First-principles data

| formula | symmetry | case | method | remark | total spin moment ms of the cell [μ_B] | largest atomic spin magnetic moment [μ_B] |
|---|---|---|---|---|---|---|
| MgAgAs-type TiPtGe | - | Zr(Pt) center, 1-in-8 replacement | PBEsol | - | 3.945 | 0.543 |
| double perovskite Ca₂MnWO₆ | - | neutral W(Mn) center, 40 atoms per supercell | PBEsol | not the ground state; doubtful: the moment doesn't fit the electron count, so bands are partly filled on this k-mesh | 12.77 | 4.005 |
| KNaS | P4/nmm | neutral Va(K) center, 24 atoms per supercell | r2SCAN | - | 1 | 0.140 |
| Mg3Ni5O8 | R-3m | Cu substituting for Ni (site 1 of 3), 1 in 10 | r2SCAN+rVV10 | not the ground state | 17 | 1.674 |